Compound; Space group; System; Functional; DOS within ~0.2 eV of EF [states/eV per atom]; Strain energy Es [meV/atom]; Average in-plane normal stress (+ tensile, − compressive) [GPa]
Ni3 Pb4 Pt2; No. 156; (0001) biaxial strain, ε = -0.75%; r²SCAN+SOC; 0.505; 1.407; -1.607